r2SCAN+rVV10 predicts that Pt2SBr2 (Pmmm, no. 47) has a density of 8.43 g cm⁻³, an energy relative to competing phases of 38 meV atom⁻¹ and a cohesive energy per atom of 4.02 eV per atom.